First-principles data

MACE-MPA-0+D3(BJ) (machine-learned potential) run on CaLa2O4 in Fd-3m finished: bulk elastic modulus = 90 GPa
HSE06 run on TiAgAl in P63/mmc finished: formation energy per atom = -0.14 eV per atom
r2SCAN+D4 run on LiLa2AgO2Te2 in P-4m2 finished: harmonic average of the effective mass of holes over crystal directions = 0.464 mₑ
PBEsol+DMFT run on La2Mn4RhB4 in Fmmm finished: theoretical energy gap = 0.00 eV
vdW-DF2 run on Sc5Pt4Li in P4/mmm, -2.4% (001) biaxial strain, out-of-plane dimension fixed finished: electronic DOS in a window of about ±0.2 eV centered on the Fermi energy = 0.833 states/eV per atom
PBEsol+D3(BJ)-ATM+SOC run on Sb2InSn in P4/mmm, -3% biaxial strain in the (001) plane finished: mean in-plane stress (negative in compression) = -6.602 GPa
r2SCAN+D3(BJ) run on Sr3Pd7Cu2 in R-3m, at 2.5 GPa finished: theoretical energy gap = 0.00 eV
OFR2 run on W5Al2C3 in R-3m finished: theoretical energy gap = 0.00 eV